Computed values

Calculations on a hexagonal GaN(11-20)/K3OI(100) junction with r2SCAN+rVV10 yield a work of separation of 1.68 J m-2, a shortest distance across the interface of 1.92 Å and an interface dipole (ID) of 4.04 eV.

Calculations on a NiAl(111)/La2O2S(0001) junction with r2SCAN+rVV10 yield a shortest distance across the interface of 1.83 Å and an interface dipole (ID) of 2.28 eV.